DFT results

formula; system; method; remark; result
reaction HiPr-amd* → iPr-amd* + H* on Al/Cu-terminated η2-CuAl(001) (axes b < c < a); HiPr-amd: N,N'-diisopropylacetamidine, iPr-amd: N,N'-diisopropylacetamidinate; rev-vdW-DF2; "this method missed its lab check; the barrier may be far too high, as the path may not begin at the reactant's lowest pose"; "E_a from the adsorbed reactant 0.97 eV; saddle-point energy with respect to the gaseous reactant -0.99 eV"
the reaction Co(CO)3(NO)* → Co(CO)3* + NO* on Si-terminated CoSi2(111) precovered with 5.4 CH3 per nm²; 1.12 nm² cell; r2SCAN+rVV10//rev-vdW-DF2; "the same calculation in rev-vdW-DF2 missed its lab check on clean surfaces' barriers; the surface itself rearranges"; E_a from the adsorbed reactant 0.32 eV
Rh(acac)3* → Rh(acac)2* + acac* on Rh(100); acac: acetylacetonate; RPBE//rev-vdW-DF2; "DFT didn't follow the whole path; the reactant is unbound in this method, so this means little"; E_a from the adsorbed reactant 0.81 eV
AlH(CH3)2* → Al(CH3)2* + H* step on Al-terminated Al3Ta(110) at a N(CH3)2 precoverage of 3.6 nm⁻²; in-plane cell area 1.4 nm²; r2SCAN+rVV10//rev-vdW-DF2; the same calculation in rev-vdW-DF2 missed its lab check on clean surfaces' barriers; "E_a from the adsorbed reactant 0.50 eV; saddle-point energy with respect to the gaseous reactant -0.83 eV; ΔE_a,app (covered − clean), with gas-phase reference states 0.58 eV"
surface reaction RuO2_ads → RuO_ads + O_ads on RuAl(110), Al/Ru termination; -; optB88-vdW//rev-vdW-DF2; the same calculation in rev-vdW-DF2 missed its lab check; "E_a from the adsorbed reactant 0.30 eV; saddle-point energy with respect to the gaseous reactant -5.01 eV"
reaction Si3H8* → SiH3SiH2SiH2* + H* on Ni/Si-terminated NiSi(111) precovered with 1.9 (Cp) per nm²; in-plane cell area 1.54 nm²; rev-vdW-DF2; "this method missed its lab check on clean surfaces' barriers; getting through the layer probably has a higher barrier"; "E_a from the adsorbed reactant 0.14 eV; reverse activation barrier from the separately adsorbed products 1.42 eV; saddle-point energy with respect to the gaseous reactant -0.45 eV"
Si3H8* → SiH3SiH2SiH2* + H* step on Si-terminated NiSi2(111) at a CO precoverage of 7.8 nm⁻²; in-plane cell area 1.15 nm²; r2SCAN+rVV10//rev-vdW-DF2; "the same calculation in rev-vdW-DF2 missed its lab check on clean surfaces' barriers; the surface itself rearranges; the layer rearranges into a lower form than its reference; an adsorbed state may be short-lived; the layer has a lower arrangement that the search missed; counts from the reactant's rearranged layer; the top may be too high, as its layer is in a higher form than the reactant's; the layer is metastable"; E_a from the adsorbed reactant 0.73 eV
the reaction MoH2Cp2* → MoH2(Cp)* + (Cp)* on Mo(110) precovered with 1.1 (Cp) per nm²; 1.75 nm² cell; optB88-vdW//rev-vdW-DF2; "the same calculation in rev-vdW-DF2 missed its lab check on clean surfaces' barriers; an adsorbate's ring lies on the surface, and has nearly left its metal; it may split as it lands"; E_a from the adsorbed reactant 0.17 eV
reaction AlH2(dmap)* → AlH2* + dmap* on Ni(111); dmap: 1-dimethylamino-2-propoxide; rev-vdW-DF2; "this method missed its lab check; only an estimate, as no saddle converged; a reactant or product has no intact minimum; further bonds break past the saddle"; "E_a from the adsorbed reactant 1.62 eV; saddle-point energy with respect to the gaseous reactant -0.76 eV"
elementary step CH3F* + * → CH3* + F* on Mo5Si3(110) with Si termination; -; r2SCAN+rVV10//rev-vdW-DF2; "the same calculation in rev-vdW-DF2 missed its lab check; a structure isn't fully relaxed"; "E_a from the adsorbed reactant 0.60 eV; saddle-point energy with respect to the gaseous reactant 0.33 eV"
elementary step CH2CH(CH2)NH2* + * → CH2CH(CH2)NH* + H* on NiAl(100) with Al termination; -; optB88-vdW//rev-vdW-DF2; the same calculation in rev-vdW-DF2 missed its lab check; E_a from the adsorbed reactant 1.20 eV
the reaction SiH4* → SiH3* + H* on Co/Si-terminated CoSi(100) precovered with 3.4 CO per nm²; 1.17 nm² cell; rev-vdW-DF2; "this method missed its lab check on clean surfaces' barriers; it may split as it lands"; E_a from the adsorbed reactant 0.22 eV